Simulation summary

[r2SCAN] CaAuInGa [#38]: elastic tensor component C44 = 30.0 GPa, elastic tensor component C55 = 41.9 GPa, elastic tensor component C66 = 57.2 GPa
[r2SCAN+rVV10] LaSb3S6 [P21/m]: elastic tensor component C11 = 48.2 GPa, elastic tensor component C12 = 25.8 GPa, elastic tensor component C13 = 19.1 GPa, elastic tensor component C22 = 95.0 GPa, elastic tensor component C23 = 22.9 GPa, elastic tensor component C33 = 44.2 GPa